Computed values

r²SCAN predicts that an H atom (neighbours Zn at 1.90 Å (which has 4 O), In at 1.91 Å (4 O); nearest O at 2.70 and 2.75 Å) at an O vacancy holding one H (charge +1; as H on metal; the missing O was bonded to 1 In, 2 Ga and 1 Zn; nearest metals Zn at 2.0 Å, Ga at 2.2 Å, In at 2.3 Å, Zn at 3.3 Å and Ga at 3.4 Å) in a-InGaZnO4 (remark: such values missed their lab check, which had only other elements; a learned potential made the glass; includes a lasting rearrangement of the glass) has a ²H C_Q of 0.046 MHz and an EFG asymmetry parameter η of 0.10.

LAK on r2SCAN geometries predicts that an H atom (of a hydroxyl; nearest O at 1.001 and 1.64 Å; its O has In at 2.18 Å (which has 5 O), In at 2.19 Å (5 O), In at 2.29 Å (7 O)) at interstitial H (charge +1; as a hydroxyl; nearest metals In at 2.5 Å, In at 2.5 Å, In at 2.7 Å, In at 2.8 Å and In at 2.9 Å) in a-In2O3 (remark: such values missed their lab check, which had only other elements; a learned potential made the glass) has a ²H C_Q of 0.182 MHz and an EFG asymmetry parameter η of 0.06.

LAK on r2SCAN geometries gives an H atom (neighbours Ga at 1.59 Å (which has 4 O), In at 2.01 Å (5 O); nearest O at 2.37 and 2.54 Å) at an O vacancy holding one H (charge -1; as H on metal; the missing O was bonded to 3 In and 1 Ga; nearest metals Ga at 1.7 Å, In at 1.8 Å, In at 2.5 Å, Ga at 3.6 Å and Ga at 3.7 Å) in amorphous In-Ga-O with In:Ga = 1:1 (remark: such values missed their lab check, which had only other elements; a learned potential made the glass; metals trap two of the electrons, and in HSE06 such forms are almost never as stable as charge +1) a ²H C_Q of 0.078 MHz and an EFG asymmetry parameter η of 0.14.

HSE06 on r2SCAN geometries gives an H atom (of a hydroxyl; nearest O at 1.034 and 1.44 Å; its O has Ga at 1.86 Å (which has 4 O), In at 2.09 Å (6 O)) at interstitial H (charge +1; as a hydroxyl; nearest metals Ga at 2.5 Å, Ga at 2.5 Å, In at 2.6 Å, Ga at 2.7 Å and In at 3.1 Å) in amorphous In-Ga-Zn oxide (In:Ga:Zn = 2:2:1) (remark: such values missed their lab check, which had only other elements; a learned potential made the glass) a ²H C_Q of 0.124 MHz and an EFG asymmetry parameter η of 0.14.

r²SCAN predicts that an H atom (neighbours Ga at 1.57 Å (which has 4 O); nearest O at 2.60 and 2.63 Å) at an O vacancy holding one H (charge -1; as H on metal; the missing O was bonded to 3 Ga; nearest metals Ga at 1.7 Å, Ga at 1.9 Å, Ga at 2.2 Å, Ga at 2.7 Å and Ga at 3.2 Å) in amorphous Ga2O3 (remark: such values missed their lab check, which had only other elements; a learned potential made the glass; metals trap two of the electrons, and in HSE06 such forms are almost never as stable as charge +1) has a ²H C_Q of 0.077 MHz and an EFG asymmetry parameter η of 0.12.

HSE06 on r2SCAN geometries predicts that an H atom (of a hydroxyl; nearest O at 0.978 and 1.87 Å; its O has In at 2.12 Å (which has 6 O), In at 2.12 Å (5 O), In at 2.38 Å (6 O)) at interstitial H (charge +1; as a hydroxyl; nearest metals In at 2.3 Å, In at 2.6 Å, Zn at 2.6 Å, In at 2.6 Å and In at 2.8 Å) in amorphous In-Ga-Zn oxide (In:Ga:Zn = 4:1:1) (remark: such values missed their lab check, which had only other elements; a learned potential made the glass) has a ²H C_Q of 0.258 MHz and an EFG asymmetry parameter η of 0.07.

LAK on r2SCAN geometries predicts that an H atom (neighbours In at 1.89 Å (which has 5 O), In at 1.98 Å (5 O), In at 2.00 Å (5 O); nearest O at 2.39 and 2.39 Å) at an O vacancy holding one H (charge +1; as H on metal; the missing O was bonded to 4 In; nearest metals In at 2.2 Å, In at 2.3 Å, In at 2.5 Å, In at 2.7 Å and Zn at 2.9 Å) in amorphous In-Zn oxide (In:Zn = 5:1) (remark: such values missed their lab check, which had only other elements; a learned potential made the glass) has a ²H C_Q of -0.045 MHz and an EFG asymmetry parameter η of 0.41.

LAK on r2SCAN geometries gives an H atom (neighbours In at 1.80 Å (which has 4 O), In at 1.99 Å (5 O); nearest O at 2.45 and 2.56 Å) at an O vacancy holding one H (charge -1; as H on metal; the missing O was bonded to 4 In; nearest metals In at 2.2 Å, In at 2.4 Å, In at 2.5 Å, In at 2.6 Å and In at 2.6 Å) in amorphous oxide with a metal composition of In:Ga:Zn = 10:1:1 (remark: such values missed their lab check, which had only other elements; a learned potential made the glass; it may ionize in a larger cell; metals trap two of the electrons, and in HSE06 such forms are almost never as stable as charge +1) a ²H C_Q of 0.065 MHz and an EFG asymmetry parameter η of 0.28.

HSE06 on r2SCAN geometries predicts that an H atom (neighbours Zn at 1.54 Å (which has 3 O), In at 2.20 Å (5 O); nearest O at 2.34 and 2.42 Å) at an O vacancy holding one H (charge -1; as H on metal; the missing O was bonded to 1 In, 2 Ga and 1 Zn; nearest metals Ga at 1.3 Å, In at 1.7 Å, Zn at 2.7 Å, Ga at 3.1 Å and Zn at 3.3 Å) in amorphous oxide with a metal composition of In:Ga:Zn = 2:1:3 (remark: such values missed their lab check, which had only other elements; a learned potential made the glass; metals trap two of the electrons, and in HSE06 such forms are almost never as stable as charge +1) has a ²H C_Q of 0.068 MHz and an EFG asymmetry parameter η of 0.24.

r²SCAN predicts that an H atom (neighbours Ga at 1.68 Å (which has 3 O), Zn at 1.73 Å (3 O); nearest O at 2.79 and 2.85 Å) at an O vacancy holding one H (charge +1; as H on metal; the missing O was bonded to 1 Ga and 2 Zn; nearest metals Ga at 1.7 Å, Zn at 1.9 Å, Zn at 2.9 Å, Ga at 3.4 Å and Zn at 3.4 Å) in amorphous oxide with a metal composition of In:Ga:Zn = 1:1:4 (remark: such values missed their lab check, which had only other elements; a learned potential made the glass) has a ²H C_Q of 0.063 MHz and an EFG asymmetry parameter η of 0.36.

LAK on r2SCAN geometries predicts that an H atom (neighbours In at 1.83 Å (which has 5 O), In at 2.18 Å (5 O), In at 2.44 Å (5 O); nearest O at 2.65 and 2.69 Å) at an O vacancy holding one H (charge +1; as H on metal; the missing O was bonded to 3 In and 1 Zn; nearest metals In at 1.9 Å, In at 2.2 Å, In at 2.3 Å, Ga at 3.5 Å and Zn at 3.5 Å) in amorphous oxide with a metal composition of In:Ga:Zn = 2:1:1 (remark: such values missed their lab check, which had only other elements; a learned potential made the glass; includes a lasting rearrangement of the glass) has a ²H C_Q of 0.036 MHz and an EFG asymmetry parameter η of 0.57.

r²SCAN predicts that an H atom (neighbours Zn at 1.75 Å (which has 3 O), In at 1.90 Å (4 O), Zn at 1.98 Å (3 O); nearest O at 2.57 and 2.78 Å) at an O vacancy holding two H (charge +2; as one H on metal and a hydroxyl; the missing O was bonded to 1 In and 3 Zn; nearest metals Zn at 2.0 Å, Zn at 2.0 Å, In at 2.1 Å, Zn at 2.4 Å and Zn at 3.6 Å) in amorphous In-Ga-Zn oxide (In:Ga:Zn = 1:1:2) (remark: such values missed their lab check, which had only other elements; a learned potential made the glass) has a ²H C_Q of 0.041 MHz and an EFG asymmetry parameter η of 0.72.

HSE06 on r2SCAN geometries gives an H atom (neighbours Zn at 1.65 Å (which has 3 O), Zn at 1.69 Å (3 O); nearest O at 2.53 and 2.63 Å) at interstitial H (charge -1; as H on metal; nearest metals Zn at 1.7 Å, Zn at 1.7 Å, Zn at 2.4 Å, Zn at 3.1 Å and In at 3.1 Å) in amorphous In-Ga-Zn oxide (In:Ga:Zn = 1:3:2) (remark: such values missed their lab check, which had only other elements; a learned potential made the glass; usually not the lowest form at this charge) a ²H C_Q of 0.088 MHz and an EFG asymmetry parameter η of 0.12.

r²SCAN gives an H atom (neighbours Zn at 1.82 Å (which has 3 O), Zn at 1.82 Å (3 O), In at 2.13 Å (4 O); nearest O at 2.67 and 2.81 Å) at an O vacancy holding one H (charge +1; as H on metal; the missing O was bonded to 2 In and 2 Zn; nearest metals Zn at 1.8 Å, Zn at 1.9 Å, In at 2.0 Å, In at 2.6 Å and In at 3.7 Å) in amorphous oxide with a metal composition of In:Ga:Zn = 4:2:3 (remark: such values missed their lab check, which had only other elements; a learned potential made the glass) a ²H C_Q of -0.034 MHz and an EFG asymmetry parameter η of 0.32.

LAK on r2SCAN geometries predicts that an H atom (neighbours Ga at 1.68 Å (which has 4 O), Ga at 1.97 Å (5 O); nearest O at 2.40 and 2.46 Å) at interstitial H (charge -1; as H on metal; nearest metals Ga at 1.7 Å, Ga at 2.0 Å, Ga at 2.5 Å, Zn at 2.9 Å and Ga at 3.1 Å) in amorphous Ga-Zn oxide (Ga:Zn = 5:1) (remark: such values missed their lab check, which had only other elements; a learned potential made the glass; usually not the lowest form at this charge) has a ²H C_Q of 0.049 MHz and an EFG asymmetry parameter η of 0.58.

HSE06 on r2SCAN geometries predicts that an H atom (of a hydroxyl; nearest O at 0.988 and 1.76 Å; its O has Ga at 1.93 Å (which has 5 O), Zn at 2.05 Å (5 O)) at interstitial H (charge -1; as a hydroxyl; nearest metals Ga at 2.4 Å, Ga at 2.5 Å, Zn at 2.5 Å, Ga at 2.7 Å and Ga at 2.9 Å) in amorphous Ga-Zn-O with Ga:Zn = 1:1 (remark: such values missed their lab check, which had only other elements; a learned potential made the glass; metals trap two of the electrons, and in HSE06 such forms are almost never as stable as charge +1; includes a lasting rearrangement of the glass) has a ²H C_Q of 0.222 MHz and an EFG asymmetry parameter η of 0.05.

r²SCAN gives an H atom (neighbours In at 1.98 Å (which has 4 O), In at 2.08 Å (5 O); nearest O at 2.53 and 2.58 Å) at an O vacancy holding one H (charge -1; as H on metal; the missing O was bonded to 3 In and 1 Zn; nearest metals In at 1.7 Å, In at 2.1 Å, In at 2.5 Å, In at 2.7 Å and Zn at 3.7 Å) in amorphous oxide with a metal composition of In:Ga:Zn = 3:1:2 (remark: such values missed their lab check, which had only other elements; a learned potential made the glass; it may ionize in a larger cell; metals trap two of the electrons, and in HSE06 such forms are almost never as stable as charge +1) a ²H C_Q of 0.037 MHz and an EFG asymmetry parameter η of 0.13.

HSE06 on r2SCAN geometries predicts that an H atom (neighbours Ga at 1.52 Å (which has 3 O), Zn at 2.23 Å (4 O); nearest O at 2.11 and 2.54 Å) at interstitial H (charge -1; as H on metal; nearest metals Ga at 1.5 Å, Zn at 2.2 Å, Zn at 2.3 Å, Zn at 2.9 Å and Zn at 3.4 Å) in amorphous Ga-Zn-O with Ga:Zn = 1:2 (remark: such values missed their lab check, which had only other elements; a learned potential made the glass; usually not the lowest form at this charge) has a ²H C_Q of 0.079 MHz and an EFG asymmetry parameter η of 0.09.

r²SCAN predicts that an H atom (neighbours Ga at 1.69 Å (which has 4 O), In at 1.94 Å (6 O); nearest O at 2.27 and 2.54 Å) at interstitial H (charge -1; as H on metal; nearest metals Ga at 1.7 Å, In at 1.9 Å, In at 3.0 Å, Ga at 3.0 Å and In at 3.2 Å) in amorphous oxide with a metal composition of In:Ga:Zn = 2:1:2 (remark: such values missed their lab check, which had only other elements; a learned potential made the glass; usually not the lowest form at this charge) has a ²H C_Q of 0.050 MHz and an EFG asymmetry parameter η of 0.59.

HSE06 on r2SCAN geometries predicts that an H atom (neighbours In at 1.77 Å (which has 4 O), In at 2.08 Å (5 O); nearest O at 2.47 and 2.48 Å; H at 2.09 Å) at an O vacancy holding two H (charge 0; as two H on metals; the missing O was bonded to 3 In and 1 Zn; nearest metals In at 2.1 Å, Zn at 2.1 Å, In at 2.2 Å, In at 2.6 Å and Zn at 2.9 Å) in amorphous In-Zn-O with In:Zn = 1:3 (remark: such values missed their lab check, which had only other elements; a learned potential made the glass) has a ²H C_Q of 0.051 MHz and an EFG asymmetry parameter η of 0.66.

LAK on r2SCAN geometries gives an H atom (neighbours In at 1.84 Å (which has 6 O), In at 2.00 Å (5 O); nearest O at 2.33 and 2.49 Å) at interstitial H (charge -1; as H on metal; nearest metals In at 1.8 Å, In at 2.0 Å, Ga at 2.8 Å, In at 3.0 Å and Ga at 3.7 Å) in amorphous In-Ga-O with In:Ga = 3:1 (remark: such values missed their lab check, which had only other elements; a learned potential made the glass; usually not the lowest form at this charge) a ²H C_Q of 0.051 MHz and an EFG asymmetry parameter η of 0.47.

HSE06 on r2SCAN geometries gives an H atom (neighbours Ga at 1.55 Å (which has 4 O); nearest O at 2.44 and 2.47 Å) at an O vacancy holding two H (charge +2; as one H on metal and a hydroxyl; the missing O was bonded to 3 Ga; nearest metals Ga at 2.0 Å, Ga at 2.2 Å, Ga at 2.6 Å, Ga at 3.2 Å and Ga at 3.4 Å) in amorphous In-Ga-O with In:Ga = 1:5 (remark: such values missed their lab check, which had only other elements; a learned potential made the glass) a ²H C_Q of 0.082 MHz and an EFG asymmetry parameter η of 0.11.

LAK on r2SCAN geometries predicts that an H atom (of a hydroxyl; nearest O at 1.000 and 1.66 Å; its O has In at 2.19 Å (which has 7 O), In at 2.29 Å (4 O), In at 2.43 Å (5 O)) at interstitial H (charge -1; as a hydroxyl; nearest metals In at 2.5 Å, Zn at 2.6 Å, In at 2.7 Å, In at 2.9 Å and In at 2.9 Å) in amorphous In-Zn-O with In:Zn = 2:1 (remark: such values missed their lab check, which had only other elements; a learned potential made the glass; it may ionize in a larger cell; metals trap two of the electrons, and in HSE06 such forms are almost never as stable as charge +1; includes a lasting rearrangement of the glass) has a ²H C_Q of 0.194 MHz and an EFG asymmetry parameter η of 0.03.

LAK on r2SCAN geometries gives an H atom (neighbours Zn at 1.64 Å (which has 4 O), Zn at 1.66 Å (3 O); nearest O at 2.38 and 2.42 Å) at interstitial H (charge -1; as H on metal; nearest metals Zn at 1.6 Å, Zn at 1.7 Å, Zn at 2.7 Å, Zn at 2.7 Å and Zn at 2.8 Å) in amorphous In-Zn-O with In:Zn = 1:5 (remark: such values missed their lab check, which had only other elements; a learned potential made the glass; usually not the lowest form at this charge; the sign means little, as η is near 1) a ²H C_Q of 0.048 MHz and an EFG asymmetry parameter η of 0.95.

LAK on r2SCAN geometries gives an H atom (of a hydroxyl; nearest O at 0.972 and 2.93 Å; its O has In at 2.27 Å (which has 6 O), In at 2.28 Å (6 O), In at 2.62 Å (6 O)) at interstitial H (charge +1; as a hydroxyl; nearest metals In at 2.6 Å, In at 2.6 Å, In at 3.0 Å, Ga at 3.2 Å and In at 3.8 Å) in amorphous oxide with a metal composition of In:Ga:Zn = 3:1:1 (remark: such values missed their lab check, which had only other elements; a learned potential made the glass) a ²H C_Q of 0.291 MHz and an EFG asymmetry parameter η of 0.05.